Computed values

Calculations on a free-standing (011) film of 12 cation layers cut from polar orthorhombic (Pca21) Hf0.5Zr0.5O2 (polar axis c, Hf and Zr in alternate planes, with 1 × (OH⁻ added on the positive face and H⁺ added on the negative face) per 37 Å² cell) with r2SCAN+rVV10 (remark: not checked against measurements) yield a cation Bader charge averaged over cation layer 7 (layer 1 at the positive polar face) of 2.67 e, a cation Bader charge averaged over cation layer 8 (layer 1 at the positive polar face) of 2.67 e, a cation Bader charge averaged over cation layer 9 (layer 1 at the positive polar face) of 2.67 e, a cation Bader charge averaged over cation layer 10 (layer 1 at the positive polar face) of 2.67 e, a cation Bader charge averaged over cation layer 11 (layer 1 at the positive polar face) of 2.68 e and a cation Bader charge averaged over cation layer 12 (layer 1 at the positive polar face) of 2.62 e.